Crystal  Space group  Case  Theory  Mean nearest-neighbour distance [angstrom]  Film thickness t from the outermost nuclear positions [angstrom]  Smallest interatomic separation [angstrom]
Fe₂Pt₂Pd₅  C2/m, monoclinic  (010) surface plane, slab thickness = 5.7 Å  PBEsol  2.628  3.875  2.547